According to RPBE-D3//r2SCAN+rVV10, pyridine adsorbed on Si(111), with one H on each top Si atom (coverage 0.87 per nm², intact) (remark: not checked against measurements) has an E_ads (negative for stable adsorption) of -0.31 eV.
According to a mean-field microkinetic model on rev-vdW-DF2 (worse than guessing on published processes), thermal ALD of RuAl on Al-terminated RuAl(100) from RuF5, then AlH(CH3)2 (doses: 10 Pa for 2 s then 100 Pa for 10 s, with 5 s purges) (remark: this model missed its lab check; saturation is unsure, as dense layers rebuild the surface; by-products leave only because the model's crowding weakens their binding; self-limited growth, off the film's composition, with solid C favoured; not yet steady) has a net areal density of Al atoms added per cycle at 200 °C of 0.082 atoms/nm² and a net areal density of Ru atoms added per cycle at 200 °C of 1.1 atoms/nm².
According to r2SCAN+SOC + Boltzmann transport with a constant mean free path, MoCo2B4 [Immm, No. 71] (r²SCAN geometry, a < b < c setting) (remark: the same calculation in r2SCAN missed its lab check) has a 1/(e·abs(mean R_H)) at 295 K of 4.59 ×10²² cm⁻³ and a Hall mobility per nanometre of carrier mean free path (T = 295 K) of 0.926 cm2/V·s.
At the ωB97M-V/C-PCM//B3LYP-D4 level, the aqueous cleavage of the Si-O bond of SiF3-OSi(OH)F2 (a cluster model of SiO2) by HF with H3O⁺ (3 further explicit waters, etchant at 1 mol/L, its parts already together, associative path) (remark: this method missed its lab check; the change with temperature is unreliable) shows a log10 of the per-bond transition state theory rate in s⁻¹ at 80 °C with 1 M preformed etchant complex of 2.6.
At the HSE06-D3//r2SCAN+rVV10 level, atomic F adsorbed on bare diamond(100), with symmetric dimers (2×1) (0.99/nm² coverage) (remark: the same calculation in r2SCAN+rVV10 missed its lab check) shows an E_ads (negative for stable adsorption) of -4.38 eV and a binding energy relative to ½ F2 (negative = more stable than ½ F2) of -3.61 eV.
At the LAK on r2SCAN geometries level, an O atom (bonded to 2 In and 2 Zn; to 2 In and 1 Zn without the defect; 3.00 Å from the defect) at an O vacancy holding two H (charge 0; as two H on metals; the missing O was bonded to 2 Ga and 2 Zn; nearest metals Ga at 1.8 Å, Zn at 2.1 Å, Ga at 2.7 Å, Zn at 2.7 Å and Zn at 3.6 Å) in low-density amorphous structure of InGaZnO4 at 5.24 grams per cubic centimetre (remark: such values missed their lab check; a learned potential made the glass; includes a lasting rearrangement of the glass) shows a ¹⁷O QCC (C_Q) of 2.39 MHz.
At the r2SCAN level, a substitutional nitrogen impurity at the oxygen site in ceria (CeO2) (remark: this charge state isn't settled) shows a minimum N–O interatomic distance in charge state +5 of 1.30 Å, an off-center displacement of N (charge state +5) of 2.50 Å, a minimum N–O interatomic distance in charge state +4 of 1.37 Å, an off-center displacement of N (charge state +4) of 2.46 Å, a minimum N–O interatomic distance in charge state +2 of 1.34 Å and an off-center displacement of N (charge state +2) of 0.55 Å.
According to r2SCAN+rVV10, (Ba, F) co-doped anatase TiO2 (1 Ba_Ti + 2 F_O in 8 f.u.) (minimum-energy configuration among those examined, no residual stress, sp. gr. P-42m) (remark: not checked against measurements) has a shortest unit-cell edge of 3.798 Å, a middle value of the three lattice constants of 3.798 Å, a longest lattice parameter of 10.672 Å, a unit-cell volume per formula unit (V/Z) of 38.49 Å³ and a maximum displacement from an ideal lattice site of 0.99 Å.
At the HSE06 on r2SCAN geometries level, an In atom (bonded to 6 O at 2.11 to 2.28 Å) in amorphous In-Ga-Zn oxide (In:Ga:Zn = 2:2:1) (defect-free, quenched sample 3) (remark: such values missed their lab check, which had only other elements; a learned potential made the glass) shows a ¹¹⁵In NQCC (C_Q) of 115 MHz.
At the r2SCAN level, a Zn atom (with a share of the trapped electrons; neighbours O at 1.89, 1.98 and 2.06 Å; nearest metal Zn at 2.46 Å; 2.44 Å from the defect) at interstitial H (charge -1; as a hydroxyl; nearest metals Zn at 2.4 Å, Zn at 2.5 Å, Zn at 2.5 Å, Zn at 2.5 Å and Zn at 2.6 Å) in a-InZnO (In:Zn = 1:5) (remark: such values missed their lab check; a learned potential made the glass; it may ionize in a larger cell; metals trap two of the electrons, and in HSE06 such forms are almost never as stable as charge +1; the sign means little, as η is near 1) shows a C_Q (e²qQ/h) of ⁶⁷Zn of 23.4 MHz and an electric field gradient asymmetry parameter of 0.94.
According to HISS, titanium at an interstitial site in 4H-silicon carbide (total spin moment of 3 μB in the +1 charge state and 2 μB in the 0 charge state) (remark: the spin is unsure; such values missed their lab check) has an emission bandwidth at 0 K for hole capture by a center of charge 0 of 0.37 eV.
At the PBEsol level, the band of the Ru-O stretch of O bonded to Mo and Ru (one mode per cell) at the reacting site after the step MoOCl4 → MoOCl3* + Cl* on bare Ru(0001) surface (1.0 nm² surface cell) (remark: the product may have lower forms) shows a mean bond length ⟨r⟩ of the stretching bonds of 2.042 Å.
According to r2SCAN+rVV10, the reaction [C6H5S]* + Ru(EtCp)2 → EtCp* + [C6H5S]Ru(EtCp) (Ru(EtCp)2 = bis(ethylcyclopentadienyl)ruthenium) at a full inhibitor layer of benzenethiol (bound by PhSH → C6H5S* + ½ H2; 5.4 per nm²) on bare Cu(111) surface (surface cell area 1.48 nm²) (remark: not checked against measurements; a surface atom is drawn up, over an unknown barrier; an inhibitor lifts off the surface, over an unknown barrier; an unconfirmed saddle) has a transition-state energy referenced to the reactants at infinite separation of 2.83 eV and an activation barrier from the adsorbed state of 3.44 eV.
At the LDA on r2SCAN+rVV10 geometries level, a free-standing (-111) slab of monoclinic (P21/c) Hf0.5Zr0.5O2 with 6 cation layers (Hf and Zr in alternate planes, bare, doped with 2 Y for Hf and 1 O vacancy per 44 Å² cell, dopants in the second cation layer) (remark: not checked against measurements; includes a move of the O vacancy to the surface) shows a dopant solution energy (bixbyite Y2O3 consumed, monoclinic HfO2 formed) of 0.081 eV per Y and a doping-induced change in the vacuum level difference (dopant-side surface minus opposite surface) of -0.71 eV.
According to RPBE//rev-vdW-DF2, C2H6* → 2 CH3* on Si-terminated CoSi2(111) (remark: only an estimate, as no saddle converged) has a TS energy vs. gas-phase reactant of 2.48 eV.
According to r2SCAN+rVV10, the reaction Hf(NH2)* + F* + NH3(g) → Hf(NH2)2* + HF(g) at a top Hf atom (originally bonded to already come out onto the surface, 6.3 Å from its site, and has 6 F) on fluorinated monoclinic HfO2(-111) surface at a F coverage of 18.3 nm⁻² (1.31 nm² cell of a rebuilt version of the surface) (remark: not checked against measurements; the surface has many rebuilt forms, and lower ones may exist; the surface is metastable, as it has a lower form) has a reaction energy of the ligand's uptake of 0.73 eV.
At the r2SCAN+rVV10 level, wurtzite Ga0.75Sc0.25N with Y on 2.08% of the cation sites (stress-free, one quasi-random Ga35Sc12YN48 cell) (remark: not checked against measurements) shows a v_L along c at constant D of 7.26 km/s.
At the r2SCAN+rVV10 level, aniline adsorbed on H/Co(0001) (θ = 1 ML, fcc hollows) (surface cell area 0.84 nm²) shows a shortest distance from the molecule's C to the surface's Co of 3.57 Å and a net charge of the adsorbed molecule by Bader charge analysis of 0.07 e.
At the scalar-relativistic r2SCAN level, the isolated neutral O–Pt diatomic system (in the lowest electronic state located) shows an energy of the highest occupied orbital at an internuclear distance of 1.1 Å of -4.56 eV, an energy of the highest occupied orbital at an internuclear distance of 1.2 Å of -5.05 eV, an energy of the highest occupied orbital at an internuclear distance of 1.3 Å of -5.63 eV, an energy of the highest occupied orbital at an internuclear distance of 1.4 Å of -6.18 eV and an energy of the highest occupied orbital at an internuclear distance of 1.5 Å of -6.61 eV.
At the one-shot HSE06 on r2SCAN+rVV10 orbitals and geometries level, a (0001)-cut slab of B4 (wurtzite, P63mc) ZnO with 3 cationic layers and vacuum on both sides (bare, faces named by its polarization as cut) (remark: not checked against measurements; the film left that phase as it relaxed, and what it became depends on the search) shows a slab energy in excess of the bulk crystal divided by the total area of both surfaces of 0.914 J/m^2 and an energy referenced to the bulk hexagonal wurtzite (P63mc) crystal of 343.7 meV per cation.
According to PBEsol, a coherent epitaxial Cu film on Ni(110) (remark: the same calculation in r2SCAN+rVV10 missed its lab check on wetting; the program warned about an electronic state) has a differential formation energy per atom of monolayer 1, unstrained bulk metal reference (wetting if negative) of -0.29 eV, a ΔE per atom for adding monolayer 3 from unstrained bulk metal of -0.02 eV, a Δγ = (E_ML/sub − E_sub − N E_bulk)/A of -0.56 J/m^2 and an energy released per atom on forming the first monolayer from free gas-phase atoms (positive if exothermic) of 4.37 eV.
At the HSE06 level, a substitutional cobalt impurity at the copper site in cuprite cuprous oxide (remark: spin-orbit coupling matters here, and is left out; less sure for a partly filled d or f shell; this method missed its lab check) shows an ε(+1/0) − E_v of 0.64 eV and an E_c − ε(+1/0) of 1.39 eV.
At the ωB97M-V/C-PCM//B3LYP-D4 level, the aqueous oxidation of the Si-C bond of SiF3-CH3 (a cluster model of a low-k organosilicate) by H2O2 with F⁻ (extra explicit H2O: 3, etchant: 1 M and preassociated, oxidation: multistep) (remark: this method missed its lab check; the change with temperature is unreliable; probably too high, as this functional overestimates saddles with a long O-O bond) shows a log10 of the per-bond transition state theory rate in s⁻¹ at 80 °C with 1 M preformed etchant complex of -8.0.
At the r2SCAN ΔSCF level, an In atom (with a share of the trapped electrons; neighbours O at 2.12, 2.15 and 2.23 Å; nearest metal Ga at 2.67 Å; 1.44 Å from the defect) at an O vacancy (charge 0; the missing O was bonded to 2 In, 1 Ga and 1 Zn; nearest metals In at 1.4 Å, Ga at 1.6 Å, In at 2.5 Å, Zn at 2.6 Å and Ga at 3.7 Å) in amorphous phase of In-Ga-Zn-O with 1:3:2 cation stoichiometry (remark: not checked against measurements; a learned potential made the glass) shows an In 3d core-level binding energy shift relative to the In average in the defect-free film of -0.04 eV.
According to ωB97M-V//r2SCAN+rVV10, the reaction [C2H3O2]* + Ru(EtCp)(dmpd) → dmpd* + [C2H3O2]Ru(EtCp)* (Ru(EtCp)(dmpd) = (2,4-dimethylpentadienyl)(ethylcyclopentadienyl)ruthenium) at a full inhibitor layer of acetic acid (bound by AcOH + OH* → C2H3O2* + H2O; 3.4 per nm²) on a-SiO2 with a surface OH coverage of 4.1 per nm² (surface cell area 1.45 nm²) (remark: not checked against measurements; one patch of a glass that a learned potential made; the slab has a lower form) has a ΔE, separated reactants → adsorbed products of 0.23 eV and an energy of the separated products relative to the separated reactants of 1.91 eV.
According to r2SCAN+rVV10, wz-GaN with a cation-site La concentration of 33.3% ((0001) epitaxial film, -3% biaxial strain, alloy modeled by one Ga32La16N48 SQS) has an average AIM (Bader) charge of Ga of 1.59 e, an average AIM (Bader) charge of La of 1.83 e and an average AIM (Bader) charge of N of -1.67 e.
At the RPBE + harmonic transition-state theory on rescaled r2SCAN geometries and vibrations level, interstitial helium diffusion in copper dialuminide (CuAl2) [I4/mcm, No. 140] (along the fastest direction [001], He pressure of 1 bar, assuming a dilute solution and no compound formation) (remark: not checked against measurements) shows a log10 permeability in atoms/(m·s) at 100 °C of -21.2, a log10 permeability in atoms/(m·s) at 400 °C of -4.5 and a log10 permeability in atoms/(m·s) at 800 °C of 3.2.
At the ωB97X-D3(BJ) level, gaseous GeMe2Cl2 (name: dichlorodimethylgermane) shows a zero-point energy of 2.095 eV.
According to PBE0-D3(BJ)//ωB97X-D3(BJ), the gas-phase dissociation ZrF2(NMe2)2 → ZrF(NMe2)2 + F (remark: not checked against measurements) has a BDE(0 K) of 6.54 eV.
According to rev-vdW-DF2 on r2SCAN+rVV10 geometries, one triplet O2 molecule in low-k organosilicate glass (SiCOH) with a 1:3 CH3:Si ratio (Si30C10O55H30 supercell) (at one supercell's bottleneck, with a closest O–H contact of 2.37 Å and its centre 1.77 Å from the nearest atom of the empty host) (remark: not checked against measurements; the glass is a bond-switching model; the search can miss sites where the gas takes an electron or reacts) has an E_a for permeation (highest transition state on the easiest route through the glass vs. the free gas) of 0.28 eV and a migration energy E_m (deepest site to the peak of the lowest-barrier path across the glass) of 0.48 eV.
According to transition-state theory on rev-vdW-DF2//r2SCAN+rVV10, the reaction O-H* + RuCp2 → O-Ru(C5H5)* + CpH (first ligand exchange) on hydroxylated α-Al2O3(0001) with 15.3 bridging OH/nm² (1.37 nm² supercell) (remark: r2SCAN+rVV10 missed its lab check on barriers; a lower path may exist) has a base-10 logarithm of the rate constant (s⁻¹) at 100 °C, with the adsorbed state as the initial state of -31.5, a base-10 logarithm of the rate constant (s⁻¹) at 200 °C, with the adsorbed state as the initial state of -22.1, a base-10 logarithm of the rate constant (s⁻¹) at 300 °C, with the adsorbed state as the initial state of -16.0 and a base-10 logarithm of the rate constant (s⁻¹) at 400 °C, with the adsorbed state as the initial state of -11.7.
According to scalar-relativistic LDA, an isolated pair of neutral Zn and Sn atoms (lowest electronic state found, head-on collision, by centre-of-mass energy) (remark: not checked against measurements) has a turning-point distance for a collision energy of 1000 eV of 0.630 Å and a turning-point distance for a collision energy of 3000 eV of 0.4548 Å.